Simulation summary

* Al₂Pt₄ScTi [P4/mmm]: MACE-MPA-0 (machine-learned potential) (remark: doubtful: it relaxed to a cell whose proportions differ from the given one's by over 8%) bulk modulus K 177 GPa
* BiNi₂ [Fd-3m]: SevenNet-0 (machine-learned potential) bulk modulus K 105 GPa